r2SCAN meta-GGA gives Rh5Ni (P4/mmm, No. 123) (+2% [001] uniaxial strain) (remark: without LO-TO splitting) a top zone-centre optical mode of 244 cm^-1. r2SCAN meta-GGA predicts that Ti3Pt (Pm-3n, No. 223) (-2% biaxial strain parallel to (111)) (remark: without LO-TO splitting) has a top zone-centre optical mode of 318 cm^-1.